monoclinic Cs₂BaPb₂Te₄ (cesium barium lead telluride) (C2/m, No. 12), sheared by +1.2% between the [001] and [010] axes / r2SCAN meta-GGA / m_e* 0.30 mₑ
CuNCO (P21/m) / r²SCAN+D3(BJ) / m_e* 1.43 mₑ
tetragonal CaRb₂F₂I₂ (I4/mmm, No. 139) / r2SCAN meta-GGA / m_e* 0.36 mₑ
orthorhombic ordered Zr₀.₅Ti₀.₅O₂ (Pmmm, No. 47), +1.2% [010] uniaxial strain / r2SCAN meta-GGA / m_e* 0.95 mₑ
SiGeSb2Se6 (R-3), R-3 order with 100% unlike pairs / r²SCAN+rVV10 / m_e* 0.16 mₑ
Bi4SeSTe4 (C2/m), C2/m order with 100% unlike pairs / r²SCAN+D3(BJ) / m_e* 0.20 mₑ
Li2MgPbS4 (I-4) / mBJ (remark: doubtful) / m_e* 0.77 mₑ
orthorhombic CsAu₂Br₃ (cesium gold bromide) (Cmcm, No. 63) / DFT-LDA / m_e* 0.33 mₑ
orthorhombic ordered Rb₀.₅Na₀.₅BiTi₂O₆ (Amm2, No. 38), keeping the KNaBi₂Ti₄O₁₂ lattice / r2SCAN meta-GGA (remark: doubtful) / m_e* 0.99 mₑ
monoclinic Sn₂TiS₄Se₂ (Cm, No. 8) / r²SCAN+D3(BJ) / m_e* 0.77 mₑ
α-cadmium diphosphide, external pressure of 4 GPa / TASK / m_e* 0.53 mₑ
fergusonite lutetium tantalate (C2/c, No. 15), (001)-plane biaxial strain: +1%, cell clamped out of plane / GGA-PBEsol / m_e* 1.49 mₑ
monoclinic ordered IrSnSe₀.₅S₀.₅ (Pc, No. 7) / r²SCAN+rVV10+SOC / m_e* 1.72 mₑ
cubic CsMnBr₃ (cesium manganese bromide) (Pm-3m, No. 221) / GGA-PBEsol / m_e* 0.77 mₑ
tetragonal Ti₂Pb₃O₅F₄ (I4/mmm, No. 139), external pressure of 4 GPa / GGA-PBEsol / m_e* 0.60 mₑ
tetragonal CaC₂ (calcium carbide) (I4/mmm, No. 139) / GLLB-SC / m_e* 0.48 mₑ